Calculated properties

According to r2SCAN meta-GGA, HgTeO2F2 in Cmcm, orthorhombic has a calculated density of 6.72 g/cm³, a decomposition energy (negative if stable) of -8 meV atom⁻¹ and an E_coh of 3.09 eV per atom.